DFT results

Compound; Symmetry; Case; Theory; E_surf [J m⁻²]
TiW7 (010) surface; Cmmm; 4.5 Å slab; DFT (r2SCAN); 3.26
MoNi4; I4/m; (110) surface, 4.1 Å film; vdW-DF2; 2.08